According to PBEsol, the (11-20) surface of Ga4NP2Sb [P3m1] (9.5 Å film) has a computed electronic band gap of 0.64 eV. According to PBEsol, Sn at the Ga position in intermetallic AuGa<sub>2</sub> [I4/mmm, #139] (-1% (001) epitaxial strain, dopant fraction 1/16) has an a of 4.258 Å, a lattice constant c of 6.302 Å, an average bond length at the dopant site (4 nearest neighbors) of 2.715 Å and a relative change in volume per atom of 1.074 %.